In2Al3As5 (I-4m2) | PET-OMAD-S (machine-learned potential) | bulk modulus B_0: 62 GPa
tetragonal NbPt2 (I4/mmm, no. 139) | PET-OMat-S (machine-learned potential) | bulk modulus B_0: 226 GPa